## ZnMnN (R3m)
DFT (r2SCAN) results
largest spin moment within a sphere: 2.48 μB

## VRh4Zn3 (Pmmm)
DFT (r2SCAN) results
reflectance (450 nm): 59 %
reflectance (550 nm): 61 %
reflectance (633 nm): 62 %
reflectance (650 nm): 61 %